{"formula": "SrCr5Se8", "sg": "Cm, #8", "xc": "DFT-r2SCAN", "d ln M/d ln V": 0.35, "hydrostatic bulk modulus [GPa]": 53.1}
{"formula": "Y12ScC7", "sg": "R-3, #148", "xc": "DFT-r2SCAN", "d ln M/d ln V": -0.60, "hydrostatic bulk modulus [GPa]": 74.0}
{"formula": "Zr5Au3S", "sg": "P6_3/mcm, #193", "xc": "DFT-r2SCAN", "d ln M/d ln V": 2.20, "hydrostatic bulk modulus [GPa]": 138}
{"formula": "C15 Laves phase CeMg2", "xc": "DFT-r2SCAN", "d ln M/d ln V": 0.71, "hydrostatic bulk modulus [GPa]": 35.2}